First-principles data

At the r2SCAN level, the kesterite ZnCu2GeS4 (110) surface (I-4, tetragonal) (CuGeS2 termination above CuZnS2 and, on the other side, CuZnS2 termination above CuGeS2) shows a mean surface energy of 0.64 J/m² and a mean tensile surface stress averaged over directions of 0.4 N/m.
According to r2SCAN, the (001) surface of Y2RuPt (P4/mmm) (ending in Y over Ru and, on the other side, ending in Pt over Y) has a mean surface energy of 1.72 J/m² and a mean tensile surface stress averaged over directions of -0.2 N/m.
According to r2SCAN, the ZnMgY (11-20) surface (P-62m, hexagonal) (half a plane of Mg termination above 2 Mg and, on the other side, half a plane of Mg termination above 2 Y) has a mean surface energy of 1.22 J/m² and a mean tensile surface stress averaged over directions of 0.9 N/m.
At the r2SCAN level, the Rh2NiLa2 (001) surface (Cmce, orthorhombic) (half a plane of La termination above Ni and, on the other side, half a plane of La termination above 2 Rh) shows a mean surface energy of 1.27 J/m² and a mean tensile surface stress averaged over directions of 1.6 N/m.
According to r2SCAN, the AgPtMg2Ba (001) surface (I4mm, tetragonal) (half a plane of Ag termination above Ba and, on the other side, half a plane of Ag termination above 2 Mg) has a mean surface energy of 0.74 J/m² and a mean tensile surface stress averaged over directions of 0.4 N/m.
According to r2SCAN, the CuNi3Ca2Si2 (10-11) surface (P3m1, trigonal) (half a plane of Ni termination above Si and, on the other side, half a plane of Ni termination above Cu) has a mean surface energy of 1.61 J/m² and a mean tensile surface stress averaged over directions of 0.7 N/m.
According to r2SCAN, the TlZnSm (20-23) surface (P63/mmc, hexagonal) (half a plane of Zn termination above Sm and, on the other side, half a plane of Zn termination above Tl) has a mean surface energy of 1.07 J/m² and a mean tensile surface stress averaged over directions of 0.7 N/m.
According to r2SCAN, the BiIn2Ba5 (001) surface (I4/mcm, tetragonal) (Bi termination above 2 Ba and, on the other side, 2 Ba termination above BaIn2) has a mean surface energy of 0.40 J/m² and a mean tensile surface stress averaged over directions of 0.0 N/m.